Computed values

amorphous ZnSnO3 network, reaction Zn-O + H2 → Zn-H + H-O of one molecule with one Zn-O bond, at one 2.07 Å bond picked as typical, with the attacked Zn bonded to 4 O, and the leaving O to 3 Zn and 1 Sn at angles of 80°, 109° and 125° to the bond / PBE0-D3(BJ) on r2SCAN+rVV10 geometries (remark: a learned potential made the glass; reducing the cations instead may be far more favourable) / calculated gap of the cell at Γ (in the product): 2.52 eV
(Al, V):HfO2, antipolar orthorhombic Pbca, Al/(all cations) = 3.12%, V/(all cations) = 3.12%, stress-free, one quasi-random Hf30AlVO64 cell / LDA (remark: not checked against measurements) / shortest edge of the pseudocubic cell: 4.931 Å / middle edge of the pseudocubic cell: 4.985 Å / longest edge of the pseudocubic cell: 5.151 Å
m-hafnium(IV) oxide, tantalum-yttrium pair (Ta_Hf–Y_Hf), charge +1, spin 1/2, about C1 symmetry, nucleus: Hf with 7 O at 2.06 to 2.18 Å, 2.15 Å from the atom with the most spin / PBEsol on HSE06 geometries (remark: the isotropic part lacks core polarization) / isotropic ¹⁷⁷Hf hyperfine coupling a: -12.3 MHz / axial ¹⁷⁷Hf hyperfine coupling b (A∥ = a + 2b): 0.34 MHz
surface reaction SiHCH3_ads → CH3_ads + SiH_ads at the Si/Ti-terminated (0001) surface of Ti5Si3 / optB88-vdW//rev-vdW-DF2 (remark: the same calculation in rev-vdW-DF2 missed its lab check; the program warned about an electronic state; the barrier may be too low, as DFT didn't follow the whole path) / activation barrier from the adsorbed reactant: 1.03 eV
AbA AbA-stacked bilayer of MoSSe (Se-Mo-S from the bottom) over MoSSe (S-Mo-Se from the bottom), at -2% biaxial strain, sites lettered from the bottom, anions in capitals / optB86b-vdW (remark: not checked against measurements; sensitive to the choice of valence shells) / energy relative to AbA BcB stacking: 60.78 meV per unit cell / interlayer spacing between the facing atomic planes: 3.804 Å
amorphous oxide with a metal composition of In:Ga:Zn = 3:2:1, O atom (bonded to 2 In and 2 Ga; 3.94 Å from the defect) at interstitial H (charge -1; as H on metal; nearest metals Ga at 1.7 Å, Ga at 1.9 Å, Ga at 2.8 Å, Ga at 2.9 Å and In at 3.3 Å) / r2SCAN (remark: such values missed their lab check; a learned potential made the glass; usually not the lowest form at this charge) / quadrupole coupling C_Q of ¹⁷O: 1.11 MHz / field-gradient asymmetry η: 0.26
a-Al2O3 (7.2 F/nm²), Mg atom (bonded to 6 C, and to 2 F of the surface) of intact adsorbed MgCp2, coverage 0.90 per nm² / r2SCAN on r2SCAN+rVV10 geometries (remark: one small patch, and a learned potential made the glass; the surface is metastable, as it has a lower form; partly dissociated, with a bond stretched by over 18%; a bond of the surface opens) / Bader charge of Mg (ground state): 1.68 e / Bader charge of Mg (with the core hole, counting its charge): 2.19 e / adsorbate's gain of Bader electrons with the core hole (which overstates the charge transfer): 0.10
amorphous Zn2SiO4, reaction Zn-O + HCl → Zn-Cl + H-O of one molecule with one Zn-O bond, at one 2.04 Å bond picked for a low transition state, with the attacked Zn bonded to 5 O, and the leaving O to 1 Si and 2 Zn at angles of 104° and 125° to the bond / r2SCAN+rVV10 (remark: this method missed its lab check on reaction energies; a learned potential made the glass; other bonds change too; the search is unsure in glasses with a metal; the molecule falls apart with no barrier; includes a settling of the glass itself) / free energy of reaction (each gas at 1 bar, 25 °C): -1.17 eV / free energy of reaction (each gas at 1 bar, 400 °C): -0.60 eV / free energy of reaction (each gas at 1 bar, 900 °C): 0.14 eV
h-boron nitride (No. 194), beryllium-vacancy pair (Be_B–V_B), at the measured lattice, charge -1, spin 1/2, about C1 symmetry, nucleus: N with 2 B at 1.39 to 1.41 Å, with the most spin / DD-PBE0 on HSE06 geometries / isotropic ¹⁴N hyperfine coupling a: 66.0 MHz / axial ¹⁴N hyperfine coupling b (A∥ = a + 2b): 40.5 MHz / quadrupole coupling eQVzz/h of ¹⁴N: 4.62 MHz / net spin on the atom (in its Voronoi cell): 0.820 electrons
ZrO2 (polar orthorhombic Pca2₁) doped with Y on 12.5% of the cation sublattice and charge-balanced by vacancies on 3.12% of O sites, clamped to the polar phase's (001) plane at 0% biaxial strain, in its own lowest orientation, one quasi-random Zr28Y4O62 cell / HSE06 on r2SCAN+rVV10 geometries (remark: not checked against measurements; a more distorted form of the stress-free polar phase is lower) / energy relative to the polar Pca21 film: 0.0 meV per formula unit
diffusion of the interstitial O along the coincidence interface of NiAl(110) with Ta-terminated WC-type TaN(0001), matched at 13:20 surface cells, rotated by 16.1°, TaN strained by 1.5% and -0.6% / r2SCAN (remark: this method missed its lab check; an idealized interface) / migration barrier (along [001]): 1.98 eV / migration barrier (along [1-10]): 1.98 eV / migration barrier in the easiest direction minus the bulk's: 1.92 eV / migration barrier in the easiest direction minus the bulk's, plus the segregation energy: -0.62 eV
gaseous BH2(AsH3), name: (arsine)dihydridoboron / binary-encounter-Bethe (BEB) theory on Hartree-Fock orbitals with an ωB97M-V threshold (remark: this method missed its lab check) / peak total electron-impact ionization cross section: 8.27 Å²
a-In-Ga-O (cation ratio In:Ga = 1:1), Ga atom (bonded to 5 O; to 4 O without the defect; 3.79 Å from the defect) at an O vacancy with one H 3.3 Å away (charge -1; as H on metal; the missing O was bonded to 1 In and 2 Ga; the metals nearest to the vacant site are In at 1.5 Å, Ga at 1.7 Å, Ga at 2.7 Å, Ga at 3.5 Å and In at 3.7 Å) / LAK on r2SCAN geometries (remark: such values missed their lab check; a learned potential made the glass; metals trap two of the electrons, and in HSE06 such forms are almost never as stable as charge +1) / quadrupole coupling C_Q of ⁷¹Ga: -10.0 MHz
amorphous Si3N4 surface terminated with 4.3 NH2 and 4.3 NH per nm², etch step (*N)SiF3 + HF(g) → *NH + SiF4(g) (HF breaking the last Si-N back bond; once the site has reacted with 2 HF), at the Si that starts bonded to F at 1.57, F at 1.58, F at 1.59 and N at 1.68 Å, whose 1.68 Å bond breaks, 1.16 nm² cell / transition-state theory on HSE06-D3(BJ)//r2SCAN+rVV10 (remark: r2SCAN+rVV10 missed its lab check on barriers; a higher saddle may lie on the way; its edge-sharing tetrahedra may be unusually reactive; one patch of a glass that a learned potential made; one site of one small amorphous model; the reference surface relaxed to a lower form; the surface is metastable, as it has a lower form) / log10 of the rate of crossing the barrier in s⁻¹ (from the gas at 1 Torr, per free site, 250 °C): -7.3 / log10 of the rate of crossing the barrier in s⁻¹ (from the gas at 1 Torr, per free site, 600 °C): -3.3 / log10 of the rate constant of crossing the barrier in s⁻¹ (from the adsorbed state, 25 °C): -17.2 / log10 of the rate constant of crossing the barrier in s⁻¹ (from the adsorbed state, 250 °C): -4.6 / log10 of the rate constant of crossing the barrier in s⁻¹ (from the adsorbed state, 600 °C): 2.2
clean (001)-oriented C54 TiSi2 surface, surface Ti atom (bonded to 7 Si, and to O and C of the adsorbate; level with the adsorbate-free surface's top heavy atom) beside intact adsorbed COS, coverage 0.64 per nm² / r2SCAN ΔSCF on r2SCAN+rVV10 geometries (remark: its lab check passed, but had no case like this; the thin slab distorts; the surface is metastable, as it has a lower form; partly dissociated, with a bond stretched by over 18%; its calibration, in a metal, may not carry over) / core-level Ti 2p3/2 binding energy (from the Fermi level, calibrated to one measured line): 454.01 eV
Si-site B at the symmetric tilt grain boundary with (103) boundary plane and [010] tilt axis in C11b WSi2, one solute atom per 1.00 nm² / r2SCAN (remark: not checked against measurements) / segregation energy from a substitutional site in bulk WSi2 (negative if bound) (most stable site): -0.25 eV
a-Al2O3 on a-InGaZn4O7, Al atom (bonded to 5 O at 1.75 to 2.01 Å; 3.0 Å from the defect's centre; 3.1 Å into the amorphous Al2O3 from the interface) at an O vacancy with added S (charge +6; 0.9 Å into the amorphous Al2O3 from the interface) in a stack / PBEsol ΔSCF on HSE06 geometries (remark: atoms' shifts narrowly missed their lab check; one small model of the interface; includes a wider rearrangement of the stack; an unsure alignment; atoms move off their sites; the passivant doesn't stay bonded at the defect; the frozen core made Al's shifts 12% off in test molecules) / core-level Al 2p binding-energy shift (relative to the same atom without the defect): 1.50 eV / initial-state part of the Al 2p shift (relative to the same atom without the defect): 1.57 eV / final-state (screening) part of the Al 2p shift (relative to the same atom without the defect): -0.07 eV
the second intermediate in the aqueous cleavage of the Si-Si bond of SiH-Si at a corner of a ten-atom cage cut from silicon and capped with H, as on a (111) face (a cluster model of silicon) by NH2O⁻, 3 further explicit waters, etchant at 1 mol/L, associative path; at this point: with the bond broken and a new group on the center / B3LYP-D4/C-PCM / Si-Si distance (bond to the leaving group): 3.412 Å / Si-O distance (new bond): 1.703 Å / angle between the new bond and the bond to the leaving group: 79 degrees
amorphous oxide with a metal composition of In:Ga:Zn = 1:3:6, O atom (bonded to 4 Zn; 3.46 Å from the defect) at interstitial H (charge -1; as a hydroxyl; nearest metals Zn at 2.6 Å, Zn at 2.6 Å, Zn at 2.6 Å, Ga at 2.7 Å and Zn at 2.7 Å) / LAK on r2SCAN geometries (remark: such values missed their lab check; a learned potential made the glass; metals trap two of the electrons, and in HSE06 such forms are almost never as stable as charge +1; includes a lasting rearrangement of the glass; the sign means little, as η is near 1) / quadrupole coupling C_Q of ¹⁷O: 2.12 MHz
a CuInP2S6-type monolayer of AgLaP2Se6, relaxed from a polar start, dipole pointing down / r2SCAN+rVV10 (remark: another form is lower than the polar one) / lattice constant: 6.704 Å
Au adatom at a close-packed Nb(110) step / PBEsol / distance to the nearest Nb atom (at the step's foot): 2.64 Å / Bader charge (at the step's foot): -0.89 e / magnitude of its Hirshfeld spin moment (at the step's foot): 0.00 μB
rutile tin(IV) oxide (No. 136), manganese replacing tin (Mn_Sn), charge +1, spin 2, about C2v symmetry, nucleus: Sn with 6 O at 2.02 to 2.25 Å, 3.94 Å from the atom with the most spin, mean of 2 alike / PBEsol on HSE06 geometries / net spin on the atom (in its Voronoi cell): -0.004 electrons
amorphous oxide with a metal composition of In:Ga:Zn = 1:1:2, O atom (bonded to 2 In and 2 Ga; to 1 In and 2 Ga without the defect; 3.05 Å from the defect) at an O vacancy (charge +2; the missing O was bonded to 1 In and 2 Zn; nearest metals Zn at 2.0 Å, Zn at 2.4 Å, In at 2.7 Å, Ga at 3.1 Å and Ga at 3.5 Å) / r2SCAN (remark: not checked against measurements; a learned potential made the glass; without the cell's charged background, about 0.2 eV higher per unit of positive charge; with the core hole its sign may differ) / initial-state O 1s binding-energy shift (relative to its element's mean in the defect-free film): 0.39 eV / initial-state O 1s binding-energy shift (relative to the same atom without the defect): -0.06 eV
third transition state in the aqueous cleavage of the Si-H bond of SiF3-H by OH⁻ with N(CH3)4⁺, 3 further explicit waters, etchant at 1 mol/L, its parts already together, associative path; at this point: Si-H breaks and 3 H transfers / ωB97M-V/SMD//B3LYP-D4 / Si-H Wiberg bond order (bond to the leaving group): 0.44 / intrinsic atomic orbital charge on the central Si: 1.82 e / intrinsic atomic orbital charge on the leaving H: -0.32 e
gallium monoarsenide (GaAs), boron-magnesium pair (B_Ga–Mg_Ga), charge -1, Cs symmetry, atom: the defect's B, with 4 As as neighbours / r2SCAN / on-site force constant (stiffest axis, with all other atoms held): 10.6 eV/Å² / on-site force constant (middle axis, with all other atoms held): 9.12 eV/Å² / on-site force constant (softest axis, with all other atoms held): 8.42 eV/Å²
monoclinic zirconium(IV) oxide, scandium-yttrium pair (Sc_Zr–Y_Zr), charge -1, spin 1/2, about C1 symmetry, nucleus: O with 2 Zr at 2.05 to 2.12 Å and 1 Sc at 2.08 Å, 2.8 Å from the atom with the most spin / DD-PBE0 on HSE06 geometries (remark: this charge is never the stable one) / isotropic ¹⁷O hyperfine coupling a: -8.94 MHz / axial ¹⁷O hyperfine coupling b (A∥ = a + 2b): -8.41 MHz / quadrupole coupling eQVzz/h of ¹⁷O: -1.15 MHz / net spin on the atom (in its Voronoi cell): 0.049 electrons
aluminium arsenide (AlAs), tantalum replacing aluminum (Ta_Al), charge +2, no free-carrier scattering / PBEsol (partly with r2SCAN force constants) + T-matrix and Boltzmann transport (remark: the same calculation in r2SCAN missed its lab check on dopants that give free carriers; the defect's scattering is probably a little low; from a small supercell, whose images affect the defect strongly) / lattice thermal conductivity at 300 K (1e17 defects/cm³): 70.0 W/(m K) / lattice thermal conductivity at 300 K (1e18 defects/cm³): 65.6 W/(m K) / lattice thermal conductivity at 300 K (1e19 defects/cm³): 47.7 W/(m K) / lattice thermal conductivity at 300 K (1e20 defects/cm³): 21.0 W/(m K) / lattice thermal conductivity at 300 K (1e21 defects/cm³): 6.84 W/(m K)
gallium mononitride (GaN), ruthenium replacing gallium (Ru_Ga), charge 0, spin 1/2, about Cs symmetry, nucleus: Ga with 4 N at 1.94 to 1.95 Å, 3.24 Å from the atom with the most spin, mean of 2 alike / HSE06 / quadrupole coupling eQVzz/h of ⁶⁹Ga: -2.71 MHz / field-gradient asymmetry η: 0.79 / net spin on the atom (in its Voronoi cell): 0.009 electrons / net s spin on the atom (in its PAW sphere): 0.003 electrons / net p spin on the atom (in its PAW sphere): 0.003 electrons / net d spin on the atom (in its PAW sphere): 0.002 electrons
O vacancy near the interface of amorphous HfO2 on monolayer MoS2, 6.1 Å into the amorphous HfO2 from interface 2, at a site bonded to 3 Hf / HISS (remark: one site in one model; one charge is only metastable; not converged with the cell's size; a lower structure may be missing; the same calculation in HSE06 missed its lab check) / transition level above valence band of monolayer MoS2 (+2/+1): 3.81 eV / transition level above valence band of monolayer MoS2 (+2/0): 3.57 eV
additional C atom in a-Ta50N32O18, in one cell, at the most stable site, with nearby atoms Ta 2.13, Ta 2.17, Ta 2.17, Ta 2.18, Ta 2.38, Ta 2.41 Å away / r2SCAN (remark: a most stable site has a host atom moved to another place, and a lower one may have been missed; a learned potential made the glass) / vibrational frequency of C in the fixed host (lowest of three modes): 422 cm⁻¹ / vibrational frequency of C in the fixed host (middle of three modes): 657 cm⁻¹ / vibrational frequency of C in the fixed host (highest of three modes): 710 cm⁻¹
N,F-codoped polar orthorhombic ZrO2 (Pca2_1) with N on 3.12% and F on 3.12% of the anion sites, stress-free, Zr32O60N2F2 cell, uniform polarization reversal through the tetragonal structure / LDA (remark: the same calculation in r2SCAN+rVV10 missed its lab check; real films switch at far lower fields) / intrinsic coercive field from the path's steepest slope (forward): 11.1 MV/cm / intrinsic coercive field from the path's steepest slope (backward): 10.4 MV/cm
the reaction H2O* → OH* + H* on Rh(111) precovered with 1.9 (MeCp) per nm², 1.57 nm² cell / harmonic transition-state theory on RPBE//rev-vdW-DF2 / log10 of the forward rate constant in s⁻¹ (200 °C): 2.4 / log10 of the forward rate constant in s⁻¹ (300 °C): 4.0 / log10 of the forward rate constant in s⁻¹ (400 °C): 5.1 / log10 of the backward rate constant in s⁻¹ (300 °C, per site at unit coverages): 8.2 / log10 of the reaction probability per collision from the gas (300 °C, if the layer doesn't block it): -9.4